DFT results

We ran PBEsol on Ba₂Au₅Ag₅ (Pmmm, #47) and found that its density of states N(E) averaged over approximately EF ± 0.4 eV is 0.398 states/eV per atom. We ran mBJ on a neutral vacant magnesium site in MgBe₂N₂ (P3̄m1, #164) (45-atom cell) (remark: doubtful: the moment doesn't fit the electron count, so bands are partly filled on this k-mesh) and found that its total magnetization of the cell is 0.601 μ_B and its maximum local spin moment is 0.035 μ_B. When Zr₂TaMoC₄ (P1, #1) is calculated with HSE06, the density of states N(E) averaged over approximately EF ± 0.4 eV is 0.293 states/eV per atom. When the (001) surface of YRuO₄ (P2₁/c, #14) (3.6 Å film) is calculated with r2SCAN, the mean nearest-neighbor separation is 1.888 Å, the film thickness (nucleus to nucleus) is 2.975 Å and the shortest interatomic distance d_min is 1.788 Å.